ZrI2 (zirconium diiodide), neutral I-site vacancy (site 1 of 2) in a sheet, 36-atom simulation cell | HSE06 | EA 3.50 eV
rhombohedral Al3Ga3PAs5 [R3, rhombohedral] | GFN1-xTB (tight binding) | Voigt–Reuss–Hill shear modulus 31.28 GPa | Hill-averaged Young's modulus 80.48 GPa | single-crystal elastic constant C11 108.5 GPa | single-crystal elastic constant C12 46.51 GPa | single-crystal elastic constant C13 31.59 GPa | single-crystal elastic constant C33 129.0 GPa
tetragonal Ti2C (dititanium carbide) [I41/amd, tetragonal], Ru dopant on a Ti site, site fraction 1/16 | HSE06 (remark: doubtful: it includes the strain energy of another functional's geometry) | substitution energy E_sub 1.63 eV
orthorhombic LaIrGe2 [Cmcm, orthorhombic], (001) slab, 8.7-Å-thick slab | r2SCAN | average distance from each atom to its closest neighbor 2.638 Å | film thickness (nucleus to nucleus) 6.755 Å | minimum distance between any two atoms 2.419 Å